Computed values

La6CoRh2 (space group #14) by r2SCAN -> La 5d orbital occupancy per atom 2.2, La 5d-band center vs. E_F (occupied states) -1.69 eV, La 4f orbital occupancy per atom 0.2, La 4f-band center vs. E_F (occupied states) -1.72 eV, Co 3d orbital occupancy per atom 7.9, Co 3d-band center vs. E_F (occupied states) -1.78 eV
BaRh2Al5 (space group #71) by r2SCAN -> Ba 5p orbital occupancy per atom 5.9, Ba 5p-band center vs. E_F (occupied states) -13.16 eV, Rh 4d orbital occupancy per atom 8.6, Rh 4d-band center vs. E_F (occupied states) -2.99 eV, Al 3p orbital occupancy per atom 2.1, Al 3p-band center vs. E_F (occupied states) -2.99 eV
Ca2CuZn2As3 (space group #194) by r2SCAN -> As 4p orbital occupancy per atom 4.8, occupied As 4p band center relative to the valence band maximum -3.38 eV
ZrTiAu2Ge4 (space group #99) by r2SCAN -> Ge 4s orbital occupancy per atom 1.5, Ge 4s-band center vs. E_F (occupied states) -8.56 eV, Ge 4p orbital occupancy per atom 2.8, Ge 4p-band center vs. E_F (occupied states) -3.43 eV
C2H8CaO6P2 (space group #15) by r²SCAN+rVV10 -> O 2p orbital occupancy per atom 5.1, occupied O 2p band center relative to the valence band maximum -2.43 eV
Ac3Ga5SnO14 (space group P321) by r2SCAN -> O 2p orbital occupancy per atom 4.9, occupied O 2p band center relative to the valence band maximum -1.66 eV
Sc3HfAs4 (space group #65) by r2SCAN -> Sc 3d orbital occupancy per atom 1.8, Sc 3d-band center vs. E_F (occupied states) -3.05 eV, Hf 5d orbital occupancy per atom 2.9, As 4s orbital occupancy per atom 1.6, As 4s-band center vs. E_F (occupied states) -11.47 eV, As 4p orbital occupancy per atom 4.0
Ti3Nb2Ga2 (space group #166) by r2SCAN -> Ga 4p orbital occupancy per atom 2.6, Ga 4p-band center vs. E_F (occupied states) -2.46 eV
EuYAl6(BO3)8 (space group #5) by r2SCAN -> Eu 5d orbital occupancy per atom 1.1, occupied Eu 5d band center relative to the valence band maximum -3.22 eV, Eu 4f orbital occupancy per atom 6.2, occupied Eu 4f band center relative to the valence band maximum -1.01 eV, Y 4d orbital occupancy per atom 1.1, occupied Y 4d band center relative to the valence band maximum -3.16 eV
Ba6AuI3Br2 (space group #12) by r²SCAN+rVV10 -> Br 4p orbital occupancy per atom 5.7, Br 4p-band center vs. E_F (occupied states) -6.26 eV
SrZnSbH (space group P4/nmm) by r2SCAN -> Zn 3d orbital occupancy per atom 10, Zn 3d-band center vs. E_F (occupied states) -7.63 eV, Sb 5s orbital occupancy per atom 1.8, Sb 5s-band center vs. E_F (occupied states) -9.32 eV, Sb 5p orbital occupancy per atom 4.7, Sb 5p-band center vs. E_F (occupied states) -2.51 eV
NiPd14Zn (space group #38) by r2SCAN -> Ni 3d orbital occupancy per atom 8.6, Ni 3d-band center vs. E_F (occupied states) -2.32 eV, Pd 4d orbital occupancy per atom 9.3, Pd 4d-band center vs. E_F (occupied states) -2.60 eV, Zn 3d orbital occupancy per atom 10, Zn 3d-band center vs. E_F (occupied states) -6.99 eV
KTaV2O8 (space group #62) by r2SCAN -> K 3p orbital occupancy per atom 6.0, occupied K 3p band center relative to the valence band maximum -10.97 eV, Ta 5d orbital occupancy per atom 2.3, occupied Ta 5d band center relative to the valence band maximum -3.64 eV, V 3d orbital occupancy per atom 2.9, occupied V 3d band center relative to the valence band maximum -2.87 eV
ordered Ag3Ga0.5Al0.5 (space group #123) by r2SCAN -> Ag 4d orbital occupancy per atom 9.8, Ag 4d-band center vs. E_F (occupied states) -5.20 eV, Ga 4s orbital occupancy per atom 1.5, Ga 4s-band center vs. E_F (occupied states) -6.39 eV, Ga 4p orbital occupancy per atom 2.6, Ga 4p-band center vs. E_F (occupied states) -3.32 eV
Ba7Al4Sn9 (space group Fmm2) by r2SCAN -> Sn 5p orbital occupancy per atom 3.3, Sn 5p-band center vs. E_F (occupied states) -2.23 eV
Hf2PtGe2 (space group #12) by r2SCAN -> Ge 4p orbital occupancy per atom 3.0, Ge 4p-band center vs. E_F (occupied states) -4.23 eV